Calculated properties

## YbPtAs (space group P-62m), at 6 GPa
GGA-PBEsol results
remark: doubtful: two programs disagree under PBEsol
N(E) within ~0.2 eV of E_F: 0.331 states/eV per atom

## Mg2RuAl (space group P63/mmc)
PET-OMAD-S (machine-learned potential) results
min. optical phonon freq. at Γ (imag. as negative): 94.85 cm-1

## Ca3Au2Zn2Sb4 (space group P-3m1), under biaxial strain of +2.4% in the (0001) plane
r²SCAN results
N(E) within ~0.4 eV of E_F: 0.096 states/eV per atom
E_strained − E_unstrained: 13.09 meV/atom
direction-averaged in-plane stress σ_ip (positive for tension): 3.147 GPa

## ZrNi2Si2 (space group I4/mmm), +2.25% shear, axes [100] and [001]
HSE results
calculated E_g: 0.00 eV